First-principles data

DFT (PBEsol) run on CrNiTe2 (No. 164), uniaxial strain ε = +1.5% along [11-20] finished: lattice constant a = 3.949 Å, lattice constant c = 5.579 Å, density = 7.992 g/cm³, mean distance to the nearest neighbour = 2.656 Å, shortest distance from Cr to its first shell of neighbours = 2.699 Å, longest distance from Cr to its first shell of neighbours = 2.790 Å
DFT (PBEsol) run on HfZrTi2O8 (C222) finished: lattice constant a = 5.495 Å, lattice constant b = 10.09 Å, lattice constant c = 5.495 Å, density = 5.382 g/cm³, mean distance to the nearest neighbour = 1.978 Å, shortest distance from Zr to its first shell of neighbours = 2.025 Å
DFT (PBEsol) run on CaTl2Si2 (No. 99) finished: lattice constant a = 4.485 Å, lattice constant c = 7.094 Å, density = 5.878 g/cm³, mean distance to the nearest neighbour = 2.831 Å, shortest distance from Si to its first shell of neighbours = 2.742 Å, longest distance from Si to its first shell of neighbours = 3.230 Å
DFT (PBEsol) run on beta-Sn (I41/amd), +2% biaxial strain in the (001) plane finished: lattice constant a = 5.945 Å, lattice constant c = 3.123 Å, density = 7.144 g/cm³, mean distance to the nearest neighbour = 3.073 Å, shortest distance from Sn to its first shell of neighbours = 3.073 Å, longest distance from Sn to its first shell of neighbours = 3.123 Å [measured: unstrained Sn (white tin (β, body-centred tetragonal), I41/amd): density 7.3 g/cm³; unstrained Sn (white tin, tetragonal, I41/amd): a = 5.832, c = 3.181 Å]
DFT (PBE) run on rhombohedral LaFeO3 (R-3c) finished: lattice constant a = 5.622 Å, lattice constant c = 13.47 Å, density = 6.556 g/cm³, mean distance to the nearest neighbour = 2.093 Å, shortest distance from La to its first shell of neighbours = 2.395 Å, longest distance from La to its first shell of neighbours = 2.395 Å [measured: LaFeO3 (orthorhombic perovskite, Pbnm setting, Pnma): density 6.656 g/cm³ (X-ray density)]
DFT (PBE) run on CdZrCSe (No. 156), uniaxial strain ε = -2% along [0001] finished: lattice constant a = 4.038 Å, lattice constant c = 6.459 Å, density = 5.363 g/cm³, mean distance to the nearest neighbour = 2.228 Å, shortest distance from Cd to its first shell of neighbours = 2.352 Å, longest distance from Cd to its first shell of neighbours = 2.352 Å
DFT (PBEsol) run on ordered Rb0.5Na0.5HO (No. 6), uniaxial strain ε = -3% along [001] finished: lattice constant a = 4.226 Å, lattice constant b = 4.014 Å, lattice constant c = 5.736 Å, density = 2.575 g/cm³, mean distance to the nearest neighbour = 1.471 Å, shortest distance from Rb to its first shell of neighbours = 2.733 Å
DFT (PBEsol) run on ordered In0.2Ga0.8Sb (No. 160) finished: lattice constant a = 4.381 Å, lattice constant c = 53.72 Å, density = 5.595 g/cm³, mean distance to the nearest neighbour = 2.661 Å, shortest distance from Ga to its first shell of neighbours = 2.641 Å, longest distance from Ga to its first shell of neighbours = 2.670 Å